DFT results

N on O's site in amorphous In-Ga-Zn oxide (In:Ga:Zn = 1:2:1), mean over sites
functional: DD-PBE0
remark: a learned potential made the glass; not checked against measurements, and a related check on crystals missed; a single hole may be bound too weakly
effective correlation energy U: 0.13 eV